Calculated properties

With HSE, we obtain for a P–F defect pair (P_Ge–F_i) in diamond-cubic germanium (trigonal C_3v center with net charge 0, cell parameters taken from experiment) (remark: the cell may be too small) a shortest F–Ge bond length at the defect (64-site supercell, single k-point) of 2.050 Å and a mean P–Ge distance over 3 neighbors of the defect P atom in a 64-site cell with one k-point of 2.405 Å.

Calculations on an F atom (bonded to Ge) of intact adsorbed GeF4 on bare Cu(111) (coverage 1.14 per nm²) with r2SCAN+rVV10 (remark: at best metastable, as a reacted form is lower) yield a bond length d(F-Ge) of 1.71 Å and a vertical position with respect to the top non-H surface atom prior to adsorption of 3.8 Å.